Simulation summary

MACE-MPA-0 (machine-learned potential) predicts that Sc2FeRuCo4C2 [I4/mmm] has a transverse sound velocity v_t of the polycrystalline aggregate of 3.346 km/s and an elastic Debye temperature θ_D of 493.1 K. GGA-PBEsol predicts that a neutral Ni vacancy (next to 4 In and 8 Ni) in tetragonal SnInNi6 [P4/mmm] (32-site supercell, all Δμ = 0 relative to the elemental phases) has a defect formation energy of 1.10 eV. r²SCAN predicts that Sb replacing P (site 2 of 2) in rhombohedral ZrP [R3m] (1/14 substitution) has a substitution energy of 2.76 eV. DD-r2SCANH predicts that Sb replacing Se (site 3 of 3) in rhombohedral ZnCd5S3Se3 [R3] (1/12 substitution) has a cell spin magnetic moment of 1 μB and a largest atomic spin magnetic moment of 0.399 μB.